{"compound": "Sr(OH)F·H2O", "space_group": "Pmc21", "system": "compare: mixture", "method": "PBE against the same mixture", "PBE decomposition energy E_d (compound minus competing-phase mixture) [meV atom⁻¹]": 27}
{"compound": "La2Rh3Ge5", "space_group": "Ibam", "system": "compare: mixture", "method": "PBE against the same mixture", "PBE decomposition energy E_d (compound minus competing-phase mixture) [meV atom⁻¹]": -7}
{"compound": "TiCoB", "space_group": "P-62m", "system": "compare: mixture", "method": "PBE against the same mixture", "PBE decomposition energy E_d (compound minus competing-phase mixture) [meV atom⁻¹]": -50}
{"compound": "Nb3CN2", "space_group": "P63/mcm", "system": "compare: mixture", "method": "PBE against the same mixture", "PBE decomposition energy E_d (compound minus competing-phase mixture) [meV atom⁻¹]": 36}
{"compound": "Li4SbS2Br3", "space_group": "P21/m", "system": "compare: mixture", "method": "PBE against the same mixture", "PBE decomposition energy E_d (compound minus competing-phase mixture) [meV atom⁻¹]": 19}
{"compound": "Ta5WTe2", "space_group": "P4mm", "system": "compare: mixture", "method": "PBE against the same mixture", "PBE decomposition energy E_d (compound minus competing-phase mixture) [meV atom⁻¹]": 39}
{"compound": "TlHgF3", "space_group": "Pm-3m", "system": "compare: mixture", "method": "PBE against the same mixture", "PBE decomposition energy E_d (compound minus competing-phase mixture) [meV atom⁻¹]": 34}
{"compound": "BeB2C2", "space_group": "Pmmn", "system": "compare: mixture", "method": "PBE against the same mixture", "PBE decomposition energy E_d (compound minus competing-phase mixture) [meV atom⁻¹]": 23}
{"compound": "Ta3WC3", "space_group": "R3m", "system": "compare: mixture", "method": "PBE against the same mixture", "PBE decomposition energy E_d (compound minus competing-phase mixture) [meV atom⁻¹]": 22}
{"compound": "Ba2Pt3O8", "space_group": "C2/m", "system": "compare: mixture", "method": "PBE against the same mixture", "PBE decomposition energy E_d (compound minus competing-phase mixture) [meV atom⁻¹]": 14}
{"compound": "Ru7B3", "space_group": "P63mc", "system": "compare: mixture", "method": "PBE against the same mixture", "PBE decomposition energy E_d (compound minus competing-phase mixture) [meV atom⁻¹]": 63}
{"compound": "KNiBr3", "space_group": "P63/mmc", "system": "compare: mixture", "method": "PBE against the same mixture", "PBE decomposition energy E_d (compound minus competing-phase mixture) [meV atom⁻¹]": 26}